Computed values

An O atom (neighbours Zn at 1.87 Å (which has 3 O), Zn at 1.92 Å (4 O), Zn at 1.92 Å (4 O)) in amorphous InGaZnO₄ with a low mass density of 5.24 g cm⁻³ (defect-free, quenched sample 8, 1 eV broadening, energy scale calibrated to ZnO's measured peak) was studied in LAK with a full core hole on r2SCAN geometries (remark: not checked against measurements; a learned potential made the glass), where its O K-edge σ_abs at peak 1 of 4 equals 0.76 Mb, its O K-edge absorption cross section at the 2nd of 4 peaks equals 0.88 Mb, its absolute height of the 3rd of 4 oxygen K-edge absorption peaks equals 0.63 Mb and its O K-edge absorption cross section at the 4th of 4 peaks equals 0.37 Mb.